Simulation summary

ordered AlP0.2As0.8 in R3m; rev-vdW-DF2 (remark: doubtful: it includes the strain energy of another functional's geometry); formation enthalpy -0.52 eV atom⁻¹